Simulation summary

Compound, Case, Method, Remark, Voronoi spin population of the atom [electrons]
m-hafnium oxide, "Hf-site Al neighboring Hf-site Al, charge -1, spin 1/2, about C1 symmetry, nucleus: Hf with 7 O at 2.03 to 2.32 Å, 4.81 Å from the atom with the most spin", PBEsol on HSE06 geometries, this charge is never the stable one, 0.001